First-principles data

Task: estimate the r2SCAN+rVV10 result for MgZn3Te4 in Pnma.
Answer: ΔH_f -0.61 eV per atom

Task: estimate the r2SCAN+rVV10 result for Pb3Br7 in C2/m.
Answer: theoretical band gap 2.34 eV

Task: estimate the PBEsol result for HfO2: polar orthorhombic HfO2 with 1 N added and 3 O removed, in charge state −1, structure 8e328f.
Answer: energy relative to the starting structure -0.26 eV

Q: What does DFT-r2SCAN give for LaZnGa in Pnma?
A: The mass per unit volume is 6.72 g/cc, the atomisation energy per atom is 3.37 eV per atom and the Fermi-level density of states is 0.317 per eV per atom.

Task: estimate the DFT-r2SCAN result for PbThF8 in P-1.
Answer: ΔH_f -3.24 eV per atom

Q: What does r2SCAN+rVV10 give for CaBiO2Cl in P2_1/m?
A: The mass per unit volume is 5.42 g/cc, the formation energy with respect to competing phases is -57 meV/atom and the atomisation energy per atom is 4.64 eV per atom.

Q: What does r2SCAN+rVV10 give for Cs2AgSbCl6 in R-3m?
A: The ΔH_f is -1.57 eV per atom.

Q: What does band alignment in G0W0 (on r2SCAN's bands) give for the (001) facet of PtP2S6 in C2?
A: The ionisation potential of the most stable crystal face from one-shot GW is 7.02 eV and the E_vac − E_CBM (G_0W_0) is 5.07 eV.

Task: estimate the r2SCAN+rVV10 result for the (01-15) surface of PbCd2Br6 in R-3m (remark: perhaps lowered by a distortion).
Answer: E_surf 0.25 J m-2

Experimentally, Rh2O3 (III, Pbca) has a band gap of 1.2 eV.
Q: What does DFT-HSE06 give for Rh2O3 in R-3c?
A: The theoretical lowest direct bandgap is 2.71 eV.

Task: estimate the HSE06, with the vacuum from r2SCAN+rVV10 result for the (110) facet of HgZn3S4 in I-42m (against: water).
Answer: E_vac − E_VBM (HSE06) 6.59 eV and HSE06 electron affinity 4.16 eV

Task: estimate the DFT-r2SCAN result for Si: the Si(001) surface with 2 B, 1 P and 2 H added, and 2 Si removed, structure 25dca5.
Answer: energy relative to the starting structure -0.39 eV

Q: What does DFT-r2SCAN give for the (01-12) facet of LaAgO2 in R-3m?
A: The valence band maximum below the vacuum level is 4.80 eV.

Task: estimate the DFT-r2SCAN result for LaPtSi2 in Cmcm.
Answer: mass per unit volume 8.23 g/cc, formation energy with respect to competing phases -23 meV/atom, atomisation energy per atom 5.84 eV per atom and Fermi-level density of states 0.33 per eV per atom

Task: estimate the DFT-r2SCAN result for hydrogen in an interstitial position in Hf6Co7Ga16 in Fm-3m.
Answer: binding energy for single-H insertion 0.61 eV, volume occupied by a single inserted H atom -2.2 Å^3 and M_tot(host cell + one H atom) − M_tot(host cell) -2.42 μB

Task: estimate the DFT-PBE result for HfN/HfO2/SiO2 (t_HfO2 = 2.6 nm, t_SiO2 = 0.5 nm, O plane with 2 C + 1 N, 2nd plane with 1 C + 3 vac.).
Answer: separation work 5.04 J m-2